We ran LDA on cubic Y2PdGa (110) (#225) (12.4 Å film) and found that its WF is 3.64 eV.
When the (010) surface of Sc6GeSe2S3 (C2/m) (5.6 Å film) is calculated with GGA-PBEsol, the WF is 3.08 eV.
When hexagonal FeCo4Pt (10-10) (#191) (13.8 Å film) is calculated with r²SCAN, the WF is 4.35 eV.
When tetragonal Pd3Sn (100) (#139) (6.1 Å film) is calculated with HSEsol (remark: doubtful), the WF is 4.74 eV.
When hexagonal TiNbAl (11-20) (#194) (9.2 Å film) is calculated with SCAN+rVV10, the WF is 4.63 eV.
When the (11-20) surface of Cr2RhN (R3m) (8.0 Å film) is calculated with r²SCAN+rVV10, the WF is 4.47 eV.
We ran MVS on orthorhombic TaNbNi (010) (#70) (8.4 Å film) and found that its WF is 4.25 eV.
When orthorhombic CaGa2Al (001) (#62) (11.2 Å film) is calculated with HISS, the WF is 3.71 eV.
When monoclinic CrP4 (001) (#15) (5.3 Å film) is calculated with HSE (remark: doubtful: the cells may be in different spin or electronic states, so their differences needn't come from the stated change), the WF is 5.25 eV.
When L12 ScRh3 (311) (7.0 Å film) is calculated with r²SCAN, the WF is 4.12 eV.
When a (010)-cut slab of La3Pd3Ge (about 9 Å thick (on the ordered crystal's own axes)) is calculated with r²SCAN, the WF is 3.25 eV.
When monoclinic Zr2Pt2Ga (100) (#15) (8.8 Å film) is calculated with r²SCAN+SOC, the WF is 3.93 eV.
We ran r²SCAN+D3(BJ)-ATM on monoclinic Ba4PtAg2 (110) (#12) (9.0 Å film) and found that its WF is 2.35 eV.
We ran HSE06+D3(BJ) on a two-dimensional (2D) nanosheet of monoclinic TaMoS2Se2 (#10) (1 layer) (remark: doubtful) and found that its WF is 6.04 eV.
When tetragonal ZrInSn2 (110) (#123) (5.5 Å film) is calculated with GGA-PBEsol, the WF is 4.33 eV.
When monoclinic Y8C4Bi (110) (#12) (3.5 Å film) is calculated with GGA-PBEsol, the WF is 2.46 eV.
When a sheet of NdTe3 (Cmcm) (1 layer) is calculated with LDA+U (remark: doubtful), the WF is 5.30 eV.
When orthorhombic MgLa2 (001) (#63) (5.7 Å film) is calculated with PBEsol+D3(BJ) (remark: doubtful: the cells may differ in a second way, such as a distortion that only some of them made, so their differences needn't come from the stated change), the WF is 3.24 eV.
When orthorhombic Rh2B (001) (#58) (4.7 Å film) is calculated with GGA-PBEsol, the WF is 5.17 eV.
We ran GGA-PBEsol on C substituting for N in a sheet of HfNAt (1 in 8) (remark: doubtful) and found that its WF is 5.04 eV.
We ran r²SCAN-L on rhombohedral Ru6Pt (11-20) (#166) (4.0 Å film) and found that its WF is 4.49 eV.
When rhombohedral SrNiCu2 (11-20) (#166) (8.2 Å film) is calculated with TM, the WF is 3.45 eV.
We ran GGA-PBEsol on a (110) film of KNa2Sb (about 8 Å thick, with In for the outermost Na) (remark: doubtful) and found that its WF is 3.01 eV.
We ran r²SCAN on a (10-10)-cut slab of Sc3IrGa2Al3 (about 12 Å thick (on the ordered crystal's own axes)) and found that its WF is 3.60 eV.